Simulation summary

rev-vdW-DF2 gives Hf in place of one Ir atom 2.3 Å below the Al/Ir-terminated IrAl(110) surface (remark: this method missed its lab check on pure metals) a substitution energy (Hf taken from solid Hf, Ir returned to solid Ir) of 0.56 eV and a segregation energy (from the like site 4.4 Å deep, negative if this site is favored) of -1.41 eV.